Calculated properties

At the HSE06 level, the alpha-tellurium dioxide (100) surface (12.1-Å-thick slab) shows a surface energy of 0.4 J/m².